crystal  case  theory  remark  (+/0) thermodynamic transition level above the valence band edge [eV]  (0/-) thermodynamic transition level above the valence band edge [eV]  (+/-) thermodynamic transition level above the valence band edge [eV]
amorphous Al50N50  Ge-on-Al substitution, mean over sites  r2SCAN meta-GGA  the same calculation in HSE06 failed its lab check in oxides; a learned potential made the glass  1.67  1.44  1.56